| Compound | Symmetry | System | Theory | Remark | Result |
|---|---|---|---|---|---|
| ZrO₂:Y,Si (P21/c monoclinic), Y on 12.5% and Si on 6.25% of cation sites, compensating vacancies on 3.12% of O sites | - | σ = 0, single SQS configuration, Zr₂₆Y₄Si₂O₆₂ | r2SCAN+rVV10 | the monoclinic phase is strongly distorted | tr(ε^S)/3 (static, relative) 19.3; lowest principal static κ at fixed strain 16.6; intermediate principal static dielectric constant at constant strain 19.0; maximum principal static dielectric constant, strain-clamped 22.2 |
| In-Ga-O in the amorphous phase (In:Ga at. ratio 1:1) | - | O atom (bonded to 2 In and 1 Ga; 2.25 Å from the defect) at an O vacancy (charge +2; the missing O was bonded to 1 In and 2 Ga; nearest metals Ga at 2.1 Å, In at 2.3 Å, Ga at 2.4 Å, Ga at 3.0 Å and In at 3.5 Å) | r²SCAN | not checked against measurements; a learned potential made the glass; without the cell's charged background, about 0.2 eV higher per unit of positive charge; with the core hole its sign may differ | O 1s binding energy shift in the initial-state approximation, relative to the O mean in the pristine film 0.13 eV; ΔEB(O 1s, initial state) with respect to the same site in the defect-free cell 0.49 eV |
| 4H-SiC | P6₃mc, no. 186 | C–H defect pair (Cᵢ–Hᵢ), total spin moment of 0 μB in the +1 charge state and 1 μB in the 0 charge state | DD-r2SCAN | - | transition level ε(0/+) measured from the VBM 1.41 eV; transition level ε(0/+) measured down from the CBM 2.10 eV |
| a single H adatom on W(211) | - | - | transition-state theory on r2SCAN+rVV10 with PBEsol's prefactor | this method missed its lab check on barriers; the slab's magnetism may be an artefact | adatom hop rate per path along the easy diffusion direction at 25 °C 16 s⁻¹; adatom hop rate per path along the easy diffusion direction at 100 °C 4000 s⁻¹; adatom hop rate per path along the easy diffusion direction at 250 °C 2.3e+06 s⁻¹; adatom hop rate per path along the easy diffusion direction at 400 °C 8e+07 s⁻¹ |
| Ge-Sn co-doped m-ZrO₂ (P21/c), 6.25 cat% Ge and 6.25 cat% Sn | - | σ = 0, single SQS configuration, Zr₂₈Ge₂Sn₂O₆₄ | r²SCAN | not checked against measurements | shortest pseudocubic lattice parameter 5.135 Å; length of the middle pseudocubic axis 5.144 Å; long-axis lattice parameter of the pseudocubic cell 5.386 Å |
| diamond cubic Si | Fd-3m | Au on Si's site next to interstitial Mn, charge 0, spin 2, about Cs symmetry, nucleus: Mn with 9 Si at 2.50 to 2.77 Å and 1 Au at 2.54 Å, part of the defect and with the most spin | DD-PBE0 on HSE06 geometries | transition-metal guests' couplings missed their lab check; sensitive to the k-mesh; rough, as it's sensitive to the k-mesh; the orbital term is left out, and may be large | isotropic hyperfine constant a of ⁵⁵Mn -32.6 MHz; A_aniso(⁵⁵Mn) (A∥ = A_iso + 2A_aniso) 4.58 MHz |
| O vacancy near the o-HfO₂(100)/a-SiO₂ interface | - | interface 1, 0.3 Å deep in orthorhombic HfO₂, 2 bonds to Hf and 1 to Si | r²SCAN | one site in one model; includes a wider rearrangement of the stack; the same calculation in HSE06 missed its lab check | U_eff = E(q+1) + E(q−1) − 2E(q) at q = +1 -1.56 eV; U_eff = E(q+1) + E(q−1) − 2E(q) at q = 0 2.02 eV |
| AlN(101̄0), outermost Al atoms each bonded to one NH₂, outermost N atoms each bonded to one H | - | reaction N-AlMe2* + NH2 → N-AlMe(NH2)* + Me (ligand's substitution by a radical; following N-H* + AlMe3 → N-AlMe2* + CH4; the grafted Al is bonded to one N and one NH2 of the surface), 0.93 nm² surface cell | transition-state theory on rev-vdW-DF2//r2SCAN+rVV10 | not checked against measurements | common logarithm of the barrier-crossing frequency per free site, in s⁻¹, from the gas at 1 Torr and 100 °C -5.1; common logarithm of the barrier-crossing frequency per free site, in s⁻¹, from the gas at 1 Torr and 200 °C -3.5; common logarithm of the barrier-crossing frequency per free site, in s⁻¹, from the gas at 1 Torr and 300 °C -2.4; common logarithm of the barrier-crossing frequency per free site, in s⁻¹, from the gas at 1 Torr and 400 °C -1.6; log10 of the surface reaction rate constant in s⁻¹, starting from the adsorbed state, at 100 °C 0.6; log10 of the surface reaction rate constant in s⁻¹, starting from the adsorbed state, at 200 °C 3.1 |
| reaction Rh(acac)(cod)* → Rh(cod)* + acac* on Rh(211) | - | acac: acetylacetonate, cod: 1,5-cyclooctadiene | rev-vdW-DF2 | this method puts whole depositions too far uphill | reaction energy for separately adsorbed reactants and products -0.76 eV |
| hydroxylated m-HfO₂(1̄11) with terminal and bridging OH coverages of 2.3 and 2.3 nm⁻² | - | C atom (bonded to 3 H and Hf) of intact adsorbed HfCp2Me2, θ = 0.76 nm⁻² | PBEsol ΔSCF on r2SCAN+rVV10 geometries | not checked against measurements | core-level C 1s binding-energy shift (relative to C bonded to 3 H and Hf in gaseous HfCp2Me2) -0.21 eV |
| threefold-coordinated Si atom with one dangling bond and three O neighbours, near the interface between SiO₂ and Si₀.₇₅Ge₀.₂₅(001) strained to the Si lattice | - | 3.6 Å into the amorphous SiO2 from interface 2, total charge 0, reaction: Si• + H2S → Si-SH + H | HSE | one path at one site in one model; not checked against measurements | initial-state energy relative to the isolated neutral dangling bond and gas-phase H₂S 0.07 eV; ETS relative to neutral DB + H₂S(g) 0.26 eV; final-state energy, EFS, with the bare neutral dangling bond and H₂S in the gas phase as the energy zero 0.16 eV |
| theta-phase CuAl₂, (112)[11̄0] symmetric tilt GB, Ag on Al site | - | most stable site, solute coverage of 1 atom per 0.83 nm² | r²SCAN | - | minimum Ag-Cu distance from the solute 2.66 Å; minimum Ag-Al distance from the solute 2.70 Å; Ag solute Voronoi volume 16.3 Å3 |
| six-coordinate site of α-AlF₃(011̄2) | - | reaction Al* + 3 F* + TMEDA(g) → Al vacancy + AlF3(TMEDA)(g) (TMEDA = tetramethylethylenediamine) at a top Al atom (originally bonded to 6 F), 1.92 nm² surface cell | rev-vdW-DF2//r2SCAN+rVV10 | not checked against measurements | ΔE_overall per atom removed 2.82 eV |
| saddle point of the gas-phase ZrF₄ + HN(CH₃)₂ → Zr(N(CH₃)₂)F₃ + HF protolysis step | - | on the S = 0 spin surface | ωB97X-D3(BJ) | - | bond-breaking Zr···F distance 2.53 Å; breaking-bond Zr-F MBO 0.16; bond-breaking H···N distance 2.66 Å; breaking-bond H-N MBO 0.00; distance between the Zr and N atoms of the bond being made 2.02 Å; MBO of the forming Zr–N bond 0.94 |
| cubic TiN | Fm3̄m, no. 225 | freestanding 1.06-nm-thick (100)-oriented thin film, 5-atomic-layer slab, ordered O adsorption on the top side at a coverage of 5.6 × 10¹⁴ atoms/cm², conduction along [001] at 300 K | r²SCAN | not checked against measurements; partly reconstructed from the ideal cut | G_ball/W 11.6 G₀/nm; Sharvin conductance per unit cross section GSh/A 0.853 ×10¹⁵ S/m²; Sharvin conductance per unit area relative to the bulk value 0.757; conductivity ratio σ/σ_bulk assuming equal, constant relaxation times 0.643; ballistic conductance relative to the clean film along the same crystal direction 0.723 |
| α-quartz GeO₂ | P3₁21, no. 152 | Al–F defect pair (Al_Ge–F_O), charge -1, spin 1/2, about C1 symmetry, nucleus: O with 2 Ge at 1.73 to 1.79 Å, 1.79 Å from the atom with the most spin, the lower in isotropic coupling's size of 2 such | HSE | this charge is never the stable one | integrated p spin density inside the atomic PAW sphere 0.070 electrons |
| InAlP2 (P-4m2) with Zn on 6.25% of the Al sites (6.8×10²⁰ cm⁻³) | - | ordered alloy, periodic array of neutral dopants, at the undoped r2SCAN lattice, no spin-orbit coupling | HSE06 on r2SCAN geometries | not checked against measurements | energy of the conduction-band valley at fractional position 0.21 along the Γ→Z line relative to the conduction-band minimum, undoped host 0.136 eV; shift on doping of the conduction valley located 0.21 of the way from Γ to Z relative to the conduction band minimum -0.012 eV; undoped-host energy of the conduction-band valley at R measured from the conduction band minimum 0.327 eV; change on doping in the energy of the conduction valley at R relative to the band edge -0.027 eV |
| β-Si3N4(10-10) with 4.5 NH2 and 4.5 NH per nm² | - | band of the symmetric N-H stretch of hydrogen-bonded NH2 bonded to Si (one mode per cell) at the reacting site after the step N-H* + SiMe3(NMe2) → N-SiMe3* + HNMe2, 1.3 nm² cell | rev-vdW-DF2 | the product may have lower forms | d_avg of the bonds involved in the stretching mode 1.028 Å |
| antipolar Pbca ZrO₂ co-doped with 12.5% Gd on the cation sublattice and 6.25% F on the anion sublattice | - | σ = 0, single SQS configuration, Zr₂₈Gd₄O₆₀F₄ | DFT-LDA | not checked against measurements | shortest pseudocubic lattice parameter 5.046 Å; length of the middle pseudocubic axis 5.094 Å; long-axis lattice parameter of the pseudocubic cell 5.240 Å |
| In-Zn-O in the amorphous phase (In:Zn at. ratio 5:1) | - | In atom (bonded to 6 O; to 5 O without the defect; 2.70 Å from the defect) at interstitial H (charge +1; as a hydroxyl; nearest metals Zn at 2.5 Å, Zn at 2.5 Å, In at 2.7 Å, In at 2.7 Å and In at 2.8 Å) | r²SCAN | not checked against measurements; a learned potential made the glass; without the cell's charged background, about 0.2 eV higher per unit of positive charge; with the core hole its sign may differ | In 1s binding energy shift in the initial-state approximation, relative to the In mean in the pristine film -0.28 eV; ΔEB(In 1s, initial state) with respect to the same site in the defect-free cell -0.10 eV |
| Sc in place of one Ni atom 3.3 Å below the Ni/Si-terminated NiSi(010) surface | - | axes b < a < c | rev-vdW-DF2 | metastable, as a structure with a displaced host atom lies over 1 eV lower | Sc z-coordinate relative to the top atoms of the clean slab (positive towards vacuum) -3.06 Å; off-site displacement of Sc 0.44 Å; distance between Sc and the closest Si atom 2.53 Å; distance between Sc and the closest Ni atom 2.62 Å; Bader charge of the scandium atom 1.29 e; maximum displacement of the host atoms 0.57 Å |
| O at an interstitial site in amorphous In-Ga-Zn oxide (In:Ga:Zn = 2:3:1 at. ratio) | - | - | HSE06 (relaxed in HSE06) | a learned potential made the glass; not checked against measurements; it may sooner change its charge at most sites; a lower hop is often missed | standard deviation over sites of the lowest single-hop barrier (charge 0, the O-O bond passes to another pair of O) 0.25 eV |
| monoclinic Ga₂O₃ | - | Ca–vacancy defect pair (Ca_Ga–V_O), Ga site: 6-fold O coordination, mean distance 2.00 Å, O site: 3-fold Ga coordination, mean distance 1.87 Å, net moment 1 μB (q = 0) and 0 μB (q = -1), metastable geometry for q = 0 | r²SCAN | one charge is never the lowest (negative U) | mass-weighted structural difference ΔQ = (Σ mi ΔR_i²)^½ between charge states 0 and -1 3.58 amu^½ Å; maximum atomic displacement between charge states 0 and -1 0.27 Å |
| H-covered NbN(100) at a coverage of 7.7 H atoms/nm², starting from the clean surface | - | 0.78 nm² surface cell | rev-vdW-DF2//r2SCAN+rVV10 | a rebuilt layer, which a real surface needn't reach | surface work function 3.31 eV; work function change relative to the unmodified surface -0.25 eV |
| SiF₃-NHSiH₃ + H₃PO₄ reaction in water (Si–N bond breaking, silicon nitride cluster model) | - | 4 additional explicit water molecules, 1 M etchant, associative mechanism | r2SCAN-D4/SMD//B3LYP-D4 | this method missed its lab check | Gibbs free energy of the fourth intermediate (adduct) relative to the separated reactants at 25 °C -34.6 kJ/mol; ΔG of TS5 (Si–N cleavage) vs. separated reactants at 25 °C 0.8 kJ/mol; product-complex free energy at 25 °C, referenced to the free reactants -49.6 kJ/mol |
| cubic Y₂O₃ | - | Ca–vacancy defect pair (Ca_Y–V_O), energetically preferred configuration in each charge state | r²SCAN | not checked against measurements | transition level ε(0/+) measured from the VBM 2.67 eV; dε(+1/0)/dP, referenced to the VBM -7 meV/GPa; pressure coefficient of EC − ε(+1/0) 34 meV/GPa |
| cubic TiRu | Pm3̄m, no. 221 | Ag diffusion by exchange with a vacancy, substitutional on the Ru site, paired with V_Ru | optB86b-vdW on r2SCAN geometries | not checked against measurements; an upper bound; activation energies built on it missed their lab check | migration energy for three-dimensional diffusion 3.78 eV; highest transition-state energy among the impurity hops, referenced to the ground-state impurity–vacancy complex 3.25 eV |
| ruthenium (0001) bearing a complete H adlayer in the fcc positions | - | Hf atom (in C16H41HfN4, which has no bond to the surface; bonded to 4 N) of reacted Hf(NEt2)4 (turned into C16H41HfN4 (with H from the slab, with no bond to the surface)), θ = 0.63 nm⁻² | r2SCAN ΔSCF on r2SCAN+rVV10 geometries | its lab check passed, but had no case like this; its calibration, in a metal, may not carry over; other products may be lower; a charge-transfer final state, so the main line may lie higher; less sure for a transition metal in a compound | Hf 4f7/2 core-level binding energy (CLBE, Fermi-level reference, aligned to one measured peak) 16.07 eV |
| In-Ga-O in the amorphous phase (In:Ga at. ratio 1:2) | - | O atom (neighbours Ga at 1.94 Å (which has 5 O), In at 2.20 Å (6 O), In at 2.22 Å (5 O), In at 2.46 Å (5 O); 1.55 Å from the defect) at an O vacancy (charge 0; the missing O was bonded to 2 In and 1 Ga; nearest metals Ga at 1.6 Å, In at 1.7 Å, In at 2.7 Å, In at 2.9 Å and Ga at 3.4 Å), broadening = 1 eV, energy calibrated to expt. ZnO peak | LAK with a full core hole on r2SCAN geometries | such values missed their lab check; a learned potential made the glass | O K-edge absorption threshold (taken at a cross-section of 0.25 Mb) 530.82 eV; centroid energy of the O K-edge absorption spectrum between 528 and 548 eV 538.64 eV; O K-edge XAS peak position (1st of 4 peaks) 531.6 eV; O K-edge XAS peak position (peak 2 of 4) 533.7 eV; energy of the 3rd of 4 absorption maxima at the oxygen K edge 539.5 eV; 4th peak energy in O K-XANES (of 4 peaks) 545.8 eV |
| Ga-Zn-O in the amorphous phase (Ga:Zn at. ratio 2:1) | - | O atom (bonded to 2 Ga and 1 Zn; 3.66 Å from the defect) at interstitial H (charge -1; as H on metal; nearest metals Zn at 1.6 Å, Zn at 1.7 Å, Zn at 2.8 Å, Ga at 3.0 Å and Zn at 3.1 Å) | r²SCAN | such values missed their lab check; a learned potential made the glass; usually not the lowest form at this charge | ¹⁷O quadrupole coupling C_Q (eQV_zz/h) 5.60 MHz; quadrupolar asymmetry parameter ηQ 0.58 |
| dissociation of adsorbed CH₃CH₂OH into adsorbed CH₂CH₂OH and H on I-precovered Mo(110) (5.3 I atoms per nm²) | - | surface cell area 1.12 nm² | rev-vdW-DF2 | this method missed its lab check on clean surfaces' barriers; the barrier may be too high, as the path starts above the reactants' lowest state | reverse barrier height, Eb,rev, from products at infinite separation on the surface 1.02 eV; Ea,app (from the gas-phase reactant) 0.37 eV; ΔEa,app (covered − clean), with gas-phase reference states 0.66 eV |
| a-SiO₂, 2.1 –OSiMe3 + 2.1 –OH per nm² | - | one impact of a neutral 25 eV Ar atom, 0° incidence (along the normal), aimed 0.1 Å from the top Si atom, passing an H 1.8 Å above the top at 1.55 Å and another H 1.9 Å above the top at 1.67 Å, slab temperature 0 K | r2SCAN molecular dynamics | not checked against measurements; the total energy wasn't well conserved; one trajectory, not a mean; a learned potential made the glass | kinetic energy Ek of Ar after scattering from the surface 1.65 eV; retained energy fraction of reflected Ar 6.6 %; kinetic energy of the CH3 ejected from the front 0.61 eV; rotational and vibrational kinetic energy of the CH3 ejected from the front (as it comes clear) 0.29 eV |